Computed values

Calculations on the (010) surface of hafnium vanadium oxide HfV5O14 (Pca21) (on: cation) with r2SCAN+U yield an E_ads (H2O, metal/metalloid ion site) of -1.11 eV, an E_ads (NH3, metal/metalloid ion site) of -1.46 eV and an E_ads(H2O) − E_ads(NH3) on a metal or metalloid ion of 0.35 eV. With r2SCAN+U, we obtain for the nickel(II) sulfate (011) surface (Cmcm) (on: cation) an E_ads (H2O, metal/metalloid ion site) of -1.39 eV, an E_ads (NH3, metal/metalloid ion site) of -1.66 eV and an E_ads(H2O) − E_ads(NH3) on a metal or metalloid ion of 0.27 eV. With r2SCAN, we obtain for the (100) surface of Ga12O17 (C2/m) an E_ads (H2O, metal/metalloid ion site) of -0.70 eV, an E_ads (NH3, metal/metalloid ion site) of -0.88 eV and an E_ads(H2O) − E_ads(NH3) on a metal or metalloid ion of 0.18 eV. Calculations on the (103) surface of titanium oxide Ti7O13 (P-1) with r2SCAN+U yield an E_ads (H2O, metal/metalloid ion site) of -1.62 eV, an E_ads (NH3, metal/metalloid ion site) of -1.66 eV and an E_ads(H2O) − E_ads(NH3) on a metal or metalloid ion of 0.04 eV.